First-principles data

Within RPBE, a single antimony adatom at a close-packed step of Ni(100) is found to have a step attachment energy at the ascending step edge, relative to the terrace (negative if bound to the step) of -0.203 eV.
Within PBEsol, a single Al adatom at a type-A step edge (square microfacet) of Re(0001) is found to have a step attachment energy at the ascending step edge, relative to the terrace (negative if bound to the step) of -1.105 eV.
Within PBEsol, an isolated Co adatom at the B-type step (triangular microfacet) on Ti(0001) is found to have a step attachment energy at the ascending step edge, relative to the terrace (negative if bound to the step) of -0.557 eV.
a single Pt adatom at an A step (with a square microfacet) of Os(0001) was studied in PBEsol, where its step attachment energy at the ascending step edge, relative to the terrace (negative if bound to the step) equals -1.423 eV.
Within r2SCAN+rVV10, a single Mg adatom at a type-A step edge (square microfacet) of Pd(111) (remark: the slab's magnetism may be an artefact) is found to have a step attachment energy at the ascending step edge, relative to the terrace (negative if bound to the step) of -0.818 eV.
Within PBEsol, a single Bi adatom at a close-packed step of Ag(100) is found to have a step attachment energy at the ascending step edge, relative to the terrace (negative if bound to the step) of -0.240 eV.
Within PBEsol, an isolated Al adatom at the B-type step (triangular microfacet) on Mg(0001) (remark: the adatom is metastable, as it's lower once it enters or rearranges the surface) is found to have a step attachment energy at the ascending step edge, relative to the terrace (negative if bound to the step) of -0.962 eV.
Within RPBE, a single Sb adatom at a type-A step edge (square microfacet) of Rh(111) is found to have a step attachment energy at the ascending step edge, relative to the terrace (negative if bound to the step) of -0.827 eV.